| Formula | Space group | Case | Functional | Remark | Minimum eigenvalue of the elastic dipole tensor P(q = -2), electron chemical potential at the VBM (positive for a defect that expands the host) [eV] | Intermediate principal value of the elastic dipole tensor (positive = expansive) for charge state -2, Fermi level at the VBM [eV] | Largest principal elastic dipole component, q = -2, Fermi level referenced to and set at the VBM (positive sign for lattice dilation) [eV] |
|---|---|---|---|---|---|---|---|
| HfO2 | Pca21 | Mg on Hf's site next to Si on Hf's site, in its lowest form at each charge | DD-r2SCAN | not checked against measurements | -10.9 | -5.0 | 6.1 |